First-principles data

## AgCu$_{4}$As$_{3}$O$_{12}$ in C2/c
DFT (r2SCAN) results
Ag RMS displacement per axis at 298 K: 0.131 Å
Cu RMS displacement per axis at 298 K: 0.094 Å
As RMS displacement per axis at 298 K: 0.075 Å
O RMS displacement per axis at 298 K: 0.103 Å